DFT results

[r2SCAN shifted to the HSE06 gap] orthorhombic Al₂BaO₄ (Pnma, #62): na(589 nm) = 1.88, refractive index n along [010] at λ = 589 nm = 1.87, real part of the refractive index for E ∥ c at 589 nm = 1.88 [experiment: Al2BaO4 (P63): refractive index 1.683 (at 589 nm)]
[DFT (r2SCAN)] tetragonal Zn₃CuPt₄Ba₂ (P4̄m2, #115): total DOS at the Fermi energy calculated with SOC = 0.27 per eV per atom
[DFT (r2SCAN)] Fe2GeS4 (Pnma): b-axis hole effective mass = 4.3 m_0, hole effective mass along the c axis = 8.2 m_0, mh* along a = 12 m_0
[r2SCAN shifted to the HSE06 gap] trigonal TiNpAgO₆ (P3̄1c, #163): long-wavelength index of refraction = 2.59, electronic dielectric constant = 6.71, n(589 nm) = 3.16, long-wavelength Δn = 0.299, Δn at 589 nm = 0.298, direct absorption onset at α = 1 μm⁻¹ = 1.95 eV
[r2SCAN+rVV10] BaAuSn2As (Cmcm): resistivity × MFP, worst axis = 37.8 ×10⁻¹⁶ Ω m²
[DFT (r2SCAN)] tetragonal Ga₂Pt₉Sb (P4/mmm, #123), Mössbauer hyperfine parameters of 121Sb: Sb isomer shift relative to InSb = 0.36 mm/s, eQV_zz(Sb) = -1.80 mm/s, electric field gradient Vzz at Sb = 4.11 ×10²¹ V/m², η of the EFG at Sb = 0.00
[DFT (r2SCAN)] YWGe3 (P63/mmc): bare Drude plasma energy = 3.17 eV, unscreened plasma energy (minimum over polarisation directions) = 2.45 eV, lowest plasmon excitation energy = 17.99 eV, solar absorptance at zero transmittance = 47 %, VLT (10 nm film) = 20 %, spectral width of the indefinite-permittivity range = 0.00 eV
[r2SCAN+rVV10] tetragonal EuOI (P4/nmm, #129): electron occupation of the 5d subshell per europium atom = 1.4, EF-referenced center of mass of the occupied Eu 5d partial DOS = -2.91 eV, electron occupation of the 4f subshell per europium atom = 6.3, EF-referenced center of mass of the occupied Eu 4f partial DOS = -1.14 eV, electron occupation of the 2p subshell per oxygen atom = 4.8, EF-referenced center of mass of the occupied O 2p partial DOS = -2.63 eV
[r2SCAN+rVV10 shifted to the HSE06 gap] monoclinic HfHg₃Se₂Cl₆ (P2₁/c, #14): direct absorption onset at α = 1 μm⁻¹ = 4.17 eV, calculated absorption threshold measured from the band-gap energy = 0.18 eV, direct absorption onset at α = 10 μm⁻¹ = 4.37 eV, α_dir(589 nm) = 0.00 per μm, ideal solar cell efficiency η (thickness L = 0.5 μm, direct absorption) = 0.0 %
[DFT (r2SCAN)] YSc3Cu4 (P4/mmm): spectral width of the indefinite-permittivity range = 0.00 eV, average interband ε₂ between 800 and 2500 nm = 29
[r2SCAN+U] monoclinic ZnMn₃O₁₃P₃ (P2₁/m, #11): average volume of zinc atoms by Bader partitioning = 11.4 Å³, average volume of manganese atoms by Bader partitioning = 8.4 Å³, average volume of phosphorus atoms by Bader partitioning = 2.8 Å³, average volume of oxygen atoms by Bader partitioning = 14.9 Å³
[hybrid DFT (HSE06)] tetragonal SrGeN₂ (I4̄2d, #122): calculated Eg (direct) = 3.91 eV, calculated E_gap with SO coupling = 3.91 eV
[DFT (r2SCAN)] rhombohedral V₁₁Ta₂ (R3̄m, #166): volume per atom = 14.5 Å³/atom
[r2SCAN+U] triclinic Fe₅NbP₆O₂₄ (P1, #1): Pugh ratio (K/G) = 2.76, longitudinal wave velocity = 7.57 km s⁻¹, transverse sound velocity = 3.74 km s⁻¹, average sound velocity = 4.20 km s⁻¹, Debye temp. = 541 K, theoretical minimum κL = 1.6 W/(m K)
[DFT (r2SCAN)] cubic Pt₄YSr (F4̄3m, #216): shear modulus G = 58.9 GPa, E-modulus = 157 GPa, ν = 0.33, ρ = 13.8 g cm⁻³, hydrostatic bulk modulus = 154 GPa, universal elastic anisotropy index = 0.21
[DFT (r2SCAN)] monoclinic Y₄COS₂ (P2/m, #10): lightness (L*) = 50, color coordinate a* = 5, b* value = -7, chroma C* = 8
[DFT (r2SCAN)] Nb₂CS MAX phase (remark: metallic, and in good metals electrons carry most of the heat): electronic thermal conductivity from the Wiedemann–Franz law at 300 K = 16 W/(m K), Pugh ratio (K/G) = 2.00, longitudinal wave velocity = 6.88 km s⁻¹, transverse sound velocity = 3.77 km s⁻¹, average sound velocity = 4.20 km s⁻¹, Debye temp. = 521 K, theoretical minimum κL = 1.4 W/(m K)
[r2SCAN+rVV10] monoclinic Ga₂Cd₃Cl₈ (C2/m, #12): average Cd Bader charge = 1.22 e, average Ga Bader charge = 0.76 e, average Cl Bader charge = -0.65 e
[r2SCAN+rVV10] C7H7NO4Se (P212121): electric field gradient Vzz at N = -6.23 ×10²¹ V/m², η of the EFG at N = 0.32, magnitude of CQ(N) = 3.08 MHz, highest ν_NQR(N) = 2.55 MHz, electric field gradient Vzz at Se = -39.1 ×10²¹ V/m², η of the EFG at Se = 0.53
[r2SCAN+rVV10] NaCdBi (P63mc): average Na Bader charge = 0.83 e, average Cd Bader charge = 0.06 e, average Bi Bader charge = -0.89 e
[r2SCAN+rVV10] CsPu2Br6 (C2/m): magnetic moment per atom = 1.22 μB/atom
[DFT (r2SCAN)] Sc4Zr2Sn3C3 (C2/c): total DOS at the Fermi energy calculated with SOC = 0.30 per eV per atom
[r2SCAN+rVV10 shifted to the HSE06 gap] tetragonal KCs₃Se₂ (P4̄m2, #115): calculated absorption threshold measured from the band-gap energy = 0.64 eV, direct absorption onset at α = 10 μm⁻¹ = 3.62 eV, α_dir(589 nm) = 0.00 per μm, ideal solar cell efficiency η (thickness L = 0.5 μm, direct absorption) = 2.1 %
[DFT (r2SCAN)] ZrTi6Ge4 (R-3m): ħω_p = 2.96 eV, RMS Fermi velocity = 2.91 ×10⁵ m/s, ρ0 × λ = 17.2 ×10⁻¹⁶ Ω m², lowest Drude plasma frequency = 1.31 eV, plasma frequency along the direction where it is highest = 3.50 eV, resistivity–mean free path product along the best axis = 12.5 ×10⁻¹⁶ Ω m²
[DFT (r2SCAN)] tetragonal RuAcAsH (P4/nmm, #129): Ac 6d partial density of states at the Fermi level per eV per Ac atom = 0.73, Ac 5f partial density of states at the Fermi level per eV per Ac atom = 0.12, Ru 4d partial density of states at the Fermi level per eV per Ru atom = 0.59, As 4s partial density of states at the Fermi level per eV per As atom = 0.021, As 4p partial density of states at the Fermi level per eV per As atom = 0.19, H 1s partial density of states at the Fermi level per eV per H atom = 0.022
[hybrid DFT (HSE06)] CaMg30MnO32 (P4/mmm): maximum absolute local magnetic moment on Mn (atomic-sphere integration) = 4.21 μ_B
[DFT (r2SCAN)] Mg3Zn3Ga (C2/m): E_f = -0.09 eV per atom
[DFT (r2SCAN)] hexagonal Al₂MnHf₆ (P6̄2m, #189): average Hf Bader charge = 0.77 e, average Mn Bader charge = -1.91 e, average Al Bader charge = -1.35 e
[r2SCAN+rVV10] monoclinic C₁₂H₁₁ClN₂O₃ (P2₁, #4): volume per atom = 9.8 Å³/atom
[DFT (r2SCAN)] hexagonal Ga₃Pd₂Y (P6/mmm, #191): volume per atom = 17.3 Å³/atom
[r2SCAN+rVV10] triclinic TiCs₂Te₂Se (P1̄, #2): electron occupation of the 5p subshell per tellurium atom = 4.8, band center ε_5p − E_VBM of occupied Te states = -1.00 eV, electron occupation of the 4p subshell per selenium atom = 4.8, band center ε_4p − E_VBM of occupied Se states = -2.43 eV
[DFT (r2SCAN)] orthorhombic Au₆Cu₅Sc (Cmmm, #65): small-sphere absorption in water over the 400–700 nm range = 18 μm²/μm³, small-sphere absorption in water over the 700–1350 nm range = 4.2 μm²/μm³